Simulation summary

When ScMg5Ag6 (space group Immm, orthorhombic) is calculated with DFT (r2SCAN), the mean Bader charge (Sc) is 1.55 e, the mean Bader charge (Mg) is 1.55 e and the mean Bader charge (Ag) is -1.55 e.